When monolayer Bi2Se3 on a polar monolayer of α-In2Se3 (1×1 on 1×1 cells, the polar layer strained to fit, the polar layer's dipole towards Bi2Se3, which lies on its fourfold side) is calculated with rev-vdW-DF2 (remark: not checked against measurements), the conduction band edge Ec of Bi2Se3 with respect to the vacuum level beneath the polar layer is -6.356 eV.